Simulation summary

Task: estimate the optB88-vdW//rev-vdW-DF2 result for the reaction SiCl2* → SiCl* + Cl* on Ni/Si-terminated NiSi(111) precovered with 13.0 Si per nm² (1.16 nm² cell) (remark: the same calculation in rev-vdW-DF2 missed its lab check on clean surfaces' barriers).
Answer: activation barrier from the adsorbed reactant 0.63 eV, reverse activation barrier from the separately adsorbed products 0.83 eV, energy of the transition state relative to the gas-phase reactant -1.53 eV and energy of the transition state less that on the clean surface, both relative to the gas 0.41 eV

Q: What does RPBE//rev-vdW-DF2 give for the reaction CCHCHC* → CHCHC* + C* on Mo(321)?
A: The activation barrier from the adsorbed reactant is 0.78 eV.